1. W2Si in I4/mcm, no. 140: r²SCAN theoretical density 15.20 g/cc, energy relative to competing phases 21 meV atom⁻¹, atomization energy per atom 7.00 eV/atom, density of states at the Fermi level 0.54 per eV per atom
2. Cr8Pb7PoO32 in P1, no. 1: r²SCAN (remark: the magnetic order is undecided) magnetic moment per atom 0.04 μB per atom
3. Th2Cs2As3 in P-6m2, no. 187: rev-vdW-DF2 mean atomic volume 39.1 Å³/atom
4. Mg2Ag3AsO6 in P63/mcm, no. 193: r²SCAN bulk modulus 131 GPa
5. Ir5Ho6 in Immm, no. 71: r²SCAN mean atomic volume 20.9 Å³/atom
6. Mg2Ca3As2Te2 in P-3m1, no. 164: r²SCAN+rVV10 magnetic moment per atom 0.00 μB per atom
7. (110)-oriented BeMgSe2 surface in Pna21, no. 33: r²SCAN VBM depth below vacuum 6.63 eV
8. (201)-oriented Ti4C2O surface in C2/m, no. 12: r²SCAN E_surf 1.92 J m⁻²
9. bixbyite-type Zr2ON2 in Ibca, no. 73: r²SCAN mean atomic volume 13.0 Å³/atom
10. RhLuO3 perovskite: r²SCAN calculated VBM–CBM gap 1.37 eV; vs experiment: band gap = 2.2 eV
11. Al6GeTcSi16O48 in P1, no. 1: r²SCAN+rVV10 bulk modulus 57 GPa
12. Lu3HfV4O12 in P21/m: r²SCAN E_form -3.19 eV/atom